Calculated properties

gas-phase ion-pair formation e⁻ + AlH3(SMe2) → AlH3⁻ + Me2S⁺ + e⁻; PBE0-D3(BJ)//ωB97X-D3(BJ) (remark: not checked against measurements); thermochemical threshold energy at 0 K 8.92 eV
dissociative attachment process e + AlBr2I → Br + AlBrI⁻ in the gas phase; r2SCAN-D4//ωB97X-D3(BJ) (remark: not checked against measurements); thermochemical threshold energy at 0 K 1.76 eV
dissociative attachment process e + YOBr → Br + YO⁻ in the gas phase; r2SCAN-D4//ωB97X-D3(BJ) (remark: not checked against measurements); thermochemical threshold energy at 0 K 3.09 eV
gas-phase ion-pair formation e⁻ + GaCl2(StBu) → GaCl2⁻ + StBu⁺ (rearranged) + e⁻; PBE0-D3(BJ)//ωB97X-D3(BJ) (remark: not checked against measurements); thermochemical threshold energy at 0 K 6.60 eV
gas-phase electron–MoBr2(CO)2 collision process yielding the MoBr(CO)2⁺ fragment ion, a neutral Br atom and 2 free electrons; PBE0-D3(BJ)//ωB97X-D3(BJ) (remark: not checked against measurements; a ground state's spin is unsure); thermochemical threshold energy at 0 K 11.31 eV
dissociative electron attachment to gas-phase GaCl2(PH3) yielding Cl⁻ and GaCl(PH3); ωB97M-V//ωB97X-D3(BJ) (remark: not checked against measurements); thermochemical threshold energy at 0 K -1.33 eV
the gas-phase dissociative ionization e⁻ + SiMeBr → SiMe + Br⁺ + 2 e⁻; B2GP-PLYP-D3(BJ)//ωB97X-D3(BJ) (remark: not checked against measurements); thermochemical threshold energy at 0 K 15.48 eV
process e⁻ + RhCl(PF3) → RhCl⁻ + PF3 (DEA, gas phase); CCSD(T)//ωB97X-D3(BJ) (remark: not checked against measurements; a ground state's spin is unsure); thermochemical threshold energy at 0 K 0.32 eV
the gas-phase dissociative ionization e⁻ + As(O)H → AsH⁺ + O + 2 e⁻; ωB97M-V//ωB97X-D3(BJ) (remark: not checked against measurements); thermochemical threshold energy at 0 K 13.99 eV
gas-phase dissociative ionization e⁻ + SnH3Me → SnH2Me⁺ + H + 2 e⁻; B2GP-PLYP-D3(BJ)//ωB97X-D3(BJ) (remark: not checked against measurements); thermochemical threshold energy at 0 K 10.22 eV
gas-phase ion-pair formation e⁻ + HNEt2 → NHEt⁺ (rearranged) + C2H5⁻ + e⁻, parent molecule: diethylamine; PBE0-D3(BJ)//ωB97X-D3(BJ) (remark: not checked against measurements); thermochemical threshold energy at 0 K 9.09 eV
gas-phase dissociative electron attachment e⁻ + SiCl3(OiPr) → SiCl2(OiPr) + Cl⁻; PBE0-D3(BJ)//ωB97X-D3(BJ) (remark: not checked against measurements); thermochemical threshold energy at 0 K 1.18 eV
gas-phase dissociative electron attachment e⁻ + SiH(OMe)2 → SiH(OMe)⁻ + OCH3; r2SCAN-D4//ωB97X-D3(BJ) (remark: not checked against measurements); thermochemical threshold energy at 0 K 2.81 eV
the gas-phase dissociative ionization e⁻ + MoO2Cl2 → MoO2Cl⁺ + Cl + 2 e⁻; PBE0-D3(BJ)//ωB97X-D3(BJ) (remark: not checked against measurements); thermochemical threshold energy at 0 K 13.56 eV
gas-phase electron-impact dissociative ionization CHFClBr + e⁻ → Br⁺ + CHFCl + 2e⁻; PBE0-D3(BJ)//ωB97X-D3(BJ); thermochemical threshold energy at 0 K 14.43 eV
the gas-phase dissociative electron attachment e⁻ + In(SiH3)2 → In(SiH3) + SiH3⁻; CCSD(T)//ωB97X-D3(BJ) (remark: not checked against measurements); thermochemical threshold energy at 0 K -0.19 eV
dissociative attachment process e + CBr2I → I + CBr2⁻ in the gas phase; ωB97M-V//ωB97X-D3(BJ) (remark: not checked against measurements); thermochemical threshold energy at 0 K -0.24 eV
gas-phase ion-pair formation e⁻ + TeMeCl → TeCl⁻ + CH3⁺ + e⁻; r2SCAN-D4//ωB97X-D3(BJ) (remark: not checked against measurements); thermochemical threshold energy at 0 K 9.95 eV
EI fragmentation pathway GeBr + e⁻ → Ge⁺ + Br + 2e⁻ (gas phase); B2GP-PLYP-D3(BJ)//ωB97X-D3(BJ) (remark: not checked against measurements); thermochemical threshold energy at 0 K 11.23 eV
gas-phase dissociative ionization e⁻ + WO2(OMe)2 → WO2(OMe)⁺ + OCH3 + 2 e⁻; B2GP-PLYP-D3(BJ)//ωB97X-D3(BJ) (remark: not checked against measurements); thermochemical threshold energy at 0 K 13.24 eV
dissociative attachment process e + CoH(CO)2 → H + Co(CO)2⁻ in the gas phase; B2GP-PLYP-D3(BJ)//ωB97X-D3(BJ) (remark: not checked against measurements; a ground state's spin is unsure); thermochemical threshold energy at 0 K 1.70 eV
ion-pair process e⁻ + Ir(CO)2(NO) → [Ir(CO)2]⁻ + [NO]⁺ + e⁻ (gas phase); B2GP-PLYP-D3(BJ)//ωB97X-D3(BJ) (remark: not checked against measurements); thermochemical threshold energy at 0 K 9.25 eV
gas-phase dissociative electron attachment e⁻ + BMe(OMe) → BMe + OCH3⁻; PBE0-D3(BJ)//ωB97X-D3(BJ) (remark: not checked against measurements); thermochemical threshold energy at 0 K 3.43 eV
dissociative electron attachment to gas-phase SbHBr2 yielding H⁻ and SbBr2; B2GP-PLYP-D3(BJ)//ωB97X-D3(BJ) (remark: not checked against measurements); thermochemical threshold energy at 0 K 1.96 eV
the gas-phase dissociative ionization e⁻ + RhCp(C2Me2)(CO) → Rh(C2Me2)(CO)⁺ + Cp + 2 e⁻, C2Me2: 2-butyne; PBE0-D3(BJ)//ωB97X-D3(BJ) (remark: not checked against measurements); thermochemical threshold energy at 0 K 10.11 eV
dissociative electron ionisation of isolated Sb(SiH3)3 (products: Sb(SiH3)2, SiH3⁺, 2 e⁻); r2SCAN-D4//ωB97X-D3(BJ) (remark: not checked against measurements); thermochemical threshold energy at 0 K 10.72 eV
gas-phase dissociative ionization e⁻ + InCl2(Me-amd) → InCl2 + Me-amd⁺ (rearranged) + 2 e⁻, Me-amd: N,N'-dimethylacetamidinato; B2GP-PLYP-D3(BJ)//ωB97X-D3(BJ) (remark: not checked against measurements); thermochemical threshold energy at 0 K 11.76 eV
the gas-phase dissociative electron attachment e⁻ + MoO2I → MoO2 + I⁻; B2GP-PLYP-D3(BJ)//ωB97X-D3(BJ) (remark: not checked against measurements); thermochemical threshold energy at 0 K 0.48 eV
gas-phase ion-pair formation e⁻ + AcOEt → CH3CH2OCO⁺ + CH3⁻ + e⁻, parent molecule: ethyl acetate; B2GP-PLYP-D3(BJ)//ωB97X-D3(BJ) (remark: not checked against measurements); thermochemical threshold energy at 0 K 10.87 eV
gas-phase electron-impact dissociative ionization CH3 + e⁻ → H⁺ + CH2 + 2e⁻; r2SCAN-D4//ωB97X-D3(BJ) (remark: not checked against measurements); thermochemical threshold energy at 0 K 18.23 eV
the gas-phase dissociative ionization e⁻ + SiH(NEt2) → Si(NEt2)⁺ + H + 2 e⁻; ωB97M-V//ωB97X-D3(BJ) (remark: not checked against measurements); thermochemical threshold energy at 0 K 9.16 eV
gas-phase dissociative electron attachment e⁻ + SiH2(NEt2) → SiH(NEt2)⁻ + H; PBE0-D3(BJ)//ωB97X-D3(BJ) (remark: not checked against measurements); thermochemical threshold energy at 0 K 2.01 eV